We ran HSE06 on a (001)-oriented slab of AuNi (≈14 Å thick, Au → Ag substitution at the outermost Au sites) (remark: doubtful) and found that its vacuum work function is 4.1 eV.
We ran HISS on neutral Sn on the Ni site (Sn_Ni) (next to 4 Cu, 4 Ni and 4 Sn) in Sn₂Cu₃Ni₃ (space group #47) (cell size N_atoms = 32) and found that its near-Fermi-level density of states (DOS, window half-width ≈ 0.4 eV) is 0.281 states/eV per atom.
When CaPtGe (space group Imm2) is calculated with HSE06, the calculated band gap is 0.0 eV.
We ran r2SCAN on CoN (space group F-43m) and found that its near-Fermi-level density of states (DOS, window half-width ≈ 0.4 eV) is 0.715 states/eV per atom.
When a neutral Nb vacancy (next to 5 Cu and 4 Nb) in Nb3Cu (space group P4/nmm) (32-atom cell, Cu-rich) is calculated with r2SCAN, the E_form is 2.7 eV.
When a (100)-oriented surface of GaAuMg₆ (space group #139) (12.3 Å thin film) is calculated with r2SCAN+D3(BJ), the vacuum work function is 3.8 eV.
When Co₃MoNb₃ (space group #183) is calculated with r2SCAN, the mass density is 9.299 g cm⁻³, the mean NN distance is 2.512 Å, the a is 4.862 Å, the c is 4.811 Å, the average bond length from Mo to its 14 closest atoms is 2.809 Å and the average bond length from Nb to its 14 closest atoms is 2.863 Å.
When a neutral vacant Zn site (Va_Zn) (site 3 of 3) in Zn₃NaKO₄ (space group #8) (27-atom simulation cell, with respect to the elemental phases) is calculated with AM05 (remark: doubtful: it includes the strain energy of another functional's geometry), the E_form is 4.6 eV.
We ran r2SCAN on a neutral Ce vacancy in CeCu2Si2 (space group I4/mmm) (25-atom cell) and found that its average outward displacement of the defect's nearest neighbors is -0.015 Å and its maximum change in position of a host atom is 0.024 Å.
We ran rVV10 on a neutral vacant S site (Va_S) (site 2 of 3) in ordered TiPtS₁.₅Se₂.₅ (space group #6) (cell size N_atoms = 24) and found that its near-Fermi-level density of states (DOS, window half-width ≈ 0.4 eV) is 0.424 states/eV per atom.
When a neutral vacant B site (Va_B) in YLiB₄H₁₆ (space group #111) (cell size N_atoms = 44) is calculated with rev-vdW-DF2, the total magnetic moment per cell is 1 Bohr magnetons and the largest atomic spin magnetic moment is 0.355 Bohr magnetons.
When ordered Zn₀.₂Cd₀.₈Se₀.₄Te₀.₆ (space group #8) is calculated with PET-OMat-S (machine-learned potential), the average volume per atom is 32 A^3/atom.
We ran PBEsol on SnAu₃Ag (space group #15) and found that its bulk modulus B is 127 GPa.
When a (101)-oriented surface of Sn₄NiPd (space group #123) (3.7 Å thin film) is calculated with PBEsol, the vacuum work function is 4.2 eV.
We ran HSE06 on La₃NOS₂ (space group #12) and found that its shortest interatomic distance is 2.254 Å.
We ran r2SCAN+rVV10 on Ag substituting for Ta in NiTa2O6 (space group P42/mnm) (1 in 8) and found that its total magnetic moment per cell is 7.984 Bohr magnetons and its largest atomic spin magnetic moment is 1.729 Bohr magnetons.
When Ta3NbS8 (space group Immm) is calculated with LDA (remark: doubtful: it includes the strain energy of another functional's geometry), the enthalpy of mixing ΔH_mix from the P42/mnm end members NbS₂ and TaS₂ is -2.394 meV atom⁻¹.
We ran PBEsol on a neutral Zn-on-Rh antisite in RhZn7 (space group Fm-3m) (32-atom cell) and found that its near-Fermi-level density of states (DOS, window half-width ≈ 0.4 eV) is 0.278 states/eV per atom.
We ran PBEsol+D3 on an atomically thin sheet of ordered Sn₀.₅Ge₀.₅Sb₂Te₄ (space group #6) (1 ML) (remark: doubtful: it includes the strain energy of another functional's geometry) and found that its ΔEf is -0.1 eV atom⁻¹.
We ran PET-MAD-S 1.6 (machine-learned potential) on a Hg substitutional on Al (Hg_Al) in beta-Mn-type Al₂Mo₃C (1 in every 8 substituted) and found that its substitution energy is 1.3 eV.
We ran HSE06 on a (112̄0)-oriented surface of Cu₂UAs₂ (space group #164) (4.0 Å thin film) and found that its magnetization M is 0.4 Bohr magnetons per atom.
We ran r2SCAN on a Ru substitutional on Ir (Ru_Ir) in NiAs-type IrSb (1 in every 24 substituted) and found that its near-Fermi-level density of states (DOS, window half-width ≈ 0.4 eV) is 0.463 states/eV per atom.
We ran MS1 on a Cd substitutional on Sc (Cd_Sc) (4-fold site) in Sc₄MgCaO₈ (space group #160) (1 in every 16 substituted) and found that its calculated maximum gap around the Fermi energy is 4.369 eV and its calculated gap between the highest occupied and lowest unoccupied levels is 0.000 eV.
We ran r2SCAN+SOC on a Sn substitutional on Al (Sn_Al) in AlNiTa₄ (space group #124) (1 in every 4 substituted) and found that its near-Fermi-level density of states (DOS, window half-width ≈ 0.4 eV) is 0.667 states/eV per atom.
We ran OFR2 on Ga substituting for Zn in Mg4NiZn (space group Fmmm) (1 in 4) and found that its near-Fermi-level density of states (DOS, window half-width ≈ 0.4 eV) is 0.408 states/eV per atom.
When the (010) surface of MgCdO2 (space group Pmmn) (9.0 Å film) is calculated with PBEsol, the ionization energy is 5.1 eV.
We ran HSE06 on a (101̄0)-oriented surface of Mo₃W₂Ta₄ (space group #164) (7.8 Å thin film) and found that its near-Fermi-level density of states (DOS, window half-width ≈ 0.2 eV) is 0.695 states/eV per atom.
When a (100)-oriented surface of Mo₈Nb₂Hf (space group #12) (7.8 Å thin film) is calculated with r2SCAN+rVV10+SOC, the near-Fermi-level density of states (DOS, window half-width ≈ 0.2 eV) is 0.920 states/eV per atom.
When a neutral vacant Ba site (Va_Ba) in Sn₄Au₃Ba₂As (space group #115) (30-atom simulation cell, with respect to the elemental phases) is calculated with PET-MAD-S 1.6 (machine-learned potential), the E_form is 3.5 eV.
We ran r2SCAN on CuNiNb₆ (space group #139) and found that its a is 4.665 Å and its c is 12.00 Å.
We ran r2SCAN+D3(BJ) on a sheet of ZrTiSe2Te2 (space group P2/m) (1 layer) and found that its mean NN distance is 2.666 Å, its thickness t measured between outermost atomic centres is 3.586 Å, its a is 3.760 Å and its b is 6.547 Å.
When V₂Ba₂O₇ (space group #2) is calculated with HSE06, the calculated maximum gap around the Fermi energy is 4.566 eV and the calculated gap between the highest occupied and lowest unoccupied levels is 4.566 eV.